* Cl-covered Si(001)-2×1, band of the symmetric Si-Cl stretch of Cl bonded to Si (mixed with the Ge-Si stretch of Si bonded to three Cl and Ge; skeletal bend at Si bonded to three Cl and Ge; one mode per cell) at the reacting site after the step SiCl2(g) + Cl* → SiCl3* (at a surface Ge atom next to Ge), 2.4 nm² cell: rev-vdW-DF2 (remark: the product may have lower forms) mean length of the stretching bonds 2.052 Å
* (101)-oriented alpha-cristobalite SiO2 with 4.9 surface NH2 sites per nm², band of the Si-N stretch of NH2 bonded to Si (mixed with the motion of the slab's own bonds; one mode per cell) at the reacting site after the step N-H* + Hf(NEtMe)4 → N-Hf(NEtMe)3* + HNEtMe, supercell cross-section 1.6 nm²: GGA-PBEsol (remark: one of several forms of this termination; the product may have lower forms) mean length of the stretching bonds 1.696 Å